{"compound": "GeSi4C4Sn", "space_group": "Imm2", "method": "DFT-r2SCAN", "remark": "doubtful: the k-mesh, or the interpolation on it, may be too coarse", "DOS within ~0.2 eV of E_F [states/eV per atom]": 0.135}